First-principles data

r2SCAN with HSE06 band edges run on HfZrO4 (Cmmm), Pd on Hf's site (remark: a further charge may be stable) finished: most positive stable charge state = 0.00 e, minimum stable charge q_min = -4 e
HSE run on MgZnSe2 (P-4m2), Mn incorporated on the Mg sublattice, atomically ordered alloy (remark: a charge may not be stable; this method missed its lab check) finished: most positive stable charge state = 1 e, minimum stable charge q_min = 0.00 e
DD-RSH-CAM run on YAl3N4 (Cm), Be incorporated on the Y sublattice, atomically ordered alloy (remark: a further charge may be stable; this method missed its lab check) finished: most positive stable charge state = 1 e, minimum stable charge q_min = -1 e
DD-RSH-CAM run on α-MoO3 (Pnma), interstitial W (remark: a lower state may be missing; a further charge may be stable; this method missed its lab check) finished: most positive stable charge state = 6 e, minimum stable charge q_min = 0.00 e
r2SCAN with HSE06 band edges run on rutile titanium dioxide, Re incorporated on the Ti sublattice (remark: a further charge may be stable) finished: most positive stable charge state = 3 e
DD-RSH-CAM run on c-boron phosphide, Re incorporated on the B sublattice (remark: a charge may not be stable) finished: most positive stable charge state = 1 e, minimum stable charge q_min = 0.00 e
r2SCAN with HSE06 band edges run on cubic Sc2O3 (Ia-3), K on Sc's site, on the 8a site with 6 O neighbours at a mean 2.12 Å (remark: a further charge may be stable) finished: most positive stable charge state = 0.00 e, minimum stable charge q_min = -2 e
r2SCAN with HSE06 band edges run on InAlP2 (P-4m2), Rh incorporated on the In sublattice (remark: a charge may not be stable) finished: most positive stable charge state = 2 e